| Formula | Symmetry | Case | experimental value | Functional | Result |
|---|---|---|---|---|---|
| Zr2AgGa | P4/mmm, #123 | - | - | HSE06 hybrid DFT | compression modulus 110 GPa |
| CrAg3Te4 | P-43m | - | - | HSE06 hybrid DFT | compression modulus 14 GPa |
| Bi5SbWO12 | P1, #1 | - | - | r2SCAN meta-GGA | lowest optical-branch frequency at the BZ center (negative for an imaginary mode) 60.93 cm^-1; average high-frequency dielectric constant 5.859; directionally averaged long-wavelength refractive index 2.420 |
| cubic BAs | F-43m, #216 | uniaxial [110] strain of +1.6% | unstrained BAs (F-43m): density 5.22 g/cm³ | r2SCAN meta-GGA | D_calc 5.131 g cm⁻³; mean NN distance 2.073 angstrom; shortest As–neighbor distance in the first coordination shell 2.073 angstrom; longest As–neighbour distance in the first coordination sphere 2.089 angstrom; average transverse strain -0.198 % |
| CdZn4SeTe4 | Imm2, #44 | - | - | vdW-DF3-opt2 | formation energy from the elements -0.4 eV atom⁻¹ |
| In4AlAs3Sb2 | Cm, #8 | - | - | HSE06 hybrid DFT | calculated band gap E_g 0.4 eV |
| ZrCuPdAl | F-43m | - | - | r²SCAN+D3(BJ)-ATM | volume per atom 16 Å³/atom |
| Y3SbSe2 | Immm | on the lattice of Y3SbTe2 | - | r²SCAN+D3(BJ) | calculated band gap E_g 0.0 eV |